crystal  case  theory  remark  change in enthalpy on reaction, ΔH, at 298 K [eV]
the reaction MoCl4(g) + 4 Al(CH3)3(g) → Mo(s) + 4 Al(CH3)2Cl(g) + 2 C2H6(g)  -  CCSD(T) with measured sublimation enthalpies  -  -6.50
reaction Ru(EtCp)(dmpd)(g) + 4 CH3CH2OH(g) → Ru(s) + 4 CH3CHO(g) + 7 C2H4(g)  dmpd: 2,4-dimethylpentadienyl  ωB97M-V with measured sublimation enthalpies  this method missed its lab check  5.09